Task: estimate the DFT-HSE06 result for Ge4Ni3PtRh4 [P-43m].
Answer: formation energy -0.48 eV per atom

Task: estimate the r2SCAN+rVV10 result for AgLaMo2O8 [I-4].
Answer: formation energy -2.38 eV per atom

Task: estimate the LAK result for Pb4SnSSe4 [I4/m] (remark: doubtful: it includes the strain energy of another functional's geometry).
Answer: formation energy -0.59 eV per atom

Task: estimate the r2SCAN+D3(BJ) result for a 2D slab of Mo3Re2S7Te3 [Cm] (1 ML).
Answer: formation energy -0.53 eV per atom

Task: estimate the r2SCAN+rVV10 result for Co4CuFePt6 [Pmm2] (remark: doubtful: it includes the strain energy of another functional's geometry).
Answer: formation energy -0.18 eV per atom

Q: What does DFT-r2SCAN give for Al5Ga3Rh8 [P1]?
A: The formation energy is -0.86 eV per atom.

Task: estimate the DFT-r2SCAN result for Cl4N6S3SeV2 [P1] (remark: doubtful: it includes the strain energy of another functional's geometry).
Answer: formation energy -0.34 eV per atom

Task: estimate the SevenNet-0+D3(BJ) (machine-learned potential) result for a 2D slab of Ga2SSe [R3m] (1 ML).
Answer: formation energy -0.59 eV per atom